Calculated properties

Calculations on HfTi3N4 (R-3m) with GGA-PBEsol yield an electronic density of states near the Fermi level (within about 0.2 eV) of 0.372 states/eV per atom.
Calculations on B2 LuAu (Pm-3m) ((111) in-plane biaxial strain of -3%, no out-of-plane cell relaxation) with SCAN yield an electronic density of states near the Fermi level (within about 0.2 eV) of 0.411 states/eV per atom, a mean magnitude of the group velocity on the Fermi surface of 8.462 10⁵ m/s, a total energy per atom referenced to zero strain of 37.59 meV/atom and an avg. in-plane stress (+ = tension) of -9.644 GPa.
With SCAN, we obtain for LuDyFe4 (F-43m) (-2.4% biaxial strain in the (001) plane) an electronic density of states near the Fermi level (within about 0.2 eV) of 1.639 states/eV per atom, a spin polarization near the Fermi level of 25.80 % and a largest on-site spin moment of 5.220 μ_B.
Calculations on Mn2CoPtNi4 (Pmm2) with GGA-PBEsol yield an electronic density of states near the Fermi level (within about 0.2 eV) of 1.185 states/eV per atom, a spin polarization near the Fermi level of 24.61 % and a largest on-site spin moment of 3.092 μ_B.
With GGA-PBE, we obtain for Au5Bi (R32) an electronic density of states near the Fermi level (within about 0.2 eV) of 0.254 states/eV per atom.
Calculations on Pb2Ti2P3Cl3 (P-6m2) with r²SCAN+SOC yield an electronic density of states near the Fermi level (within about 0.2 eV) of 0.456 states/eV per atom.
With AM05, we obtain for WGe (P-6m2) an electronic density of states near the Fermi level (within about 0.2 eV) of 0.309 states/eV per atom and a mean magnitude of the group velocity on the Fermi surface of 4.759 10⁵ m/s.
With r²SCAN, we obtain for TaMoS2Se2 (P3m1) (at 1.5 GPa) an electronic density of states near the Fermi level (within about 0.2 eV) of 0.414 states/eV per atom.
With rev-vdW-DF2, we obtain for Pd3Bi2AlCl2 (I-4m2) an electronic density of states near the Fermi level (within about 0.2 eV) of 0.317 states/eV per atom.
With LDA, we obtain for InGaSb2N4 (Pm) (on the lattice of InGaAl2N4) an electronic density of states near the Fermi level (within about 0.2 eV) of 0.138 states/eV per atom.
Calculations on TaMoN2 (P63/mmc) (-1.5% (10-10) biaxial strain) with GGA-PBE yield an electronic density of states near the Fermi level (within about 0.2 eV) of 0.273 states/eV per atom, a total energy per atom referenced to zero strain of 11.93 meV/atom and an avg. in-plane stress (+ = tension) of -12.07 GPa.
Calculations on RuCo3Si4 (R3) (-4.5% uniaxial strain along [1-100]) with WC (remark: doubtful: differences from other cells or methods may come from unequal k-meshes, smearings or other settings) yield an electronic density of states near the Fermi level (within about 0.2 eV) of 0.646 states/eV per atom, a spin polarization near the Fermi level of -15.66 % and a largest on-site spin moment of 0.176 μ_B.
Calculations on Zr2Ti2NbN5 (Immm) (under 16 GPa) with GGA-PBE yield an electronic density of states near the Fermi level (within about 0.2 eV) of 0.379 states/eV per atom.
With SCAN, we obtain for W4N3 (I4/mmm) (under 4 GPa) an electronic density of states near the Fermi level (within about 0.2 eV) of 0.681 states/eV per atom.
Calculations on bcc lanthanum with GGA-PBE yield an electronic density of states near the Fermi level (within about 0.2 eV) of 2.924 states/eV per atom, a mean magnitude of the group velocity on the Fermi surface of 2.865 10⁵ m/s and an E − E_hcp of 102.1 meV/atom.
Calculations on SnHgSe2 (P4/mmm) (at 1.5 GPa) with LDA yield an electronic density of states near the Fermi level (within about 0.2 eV) of 0.254 states/eV per atom and a mean magnitude of the group velocity on the Fermi surface of 7.881 10⁵ m/s.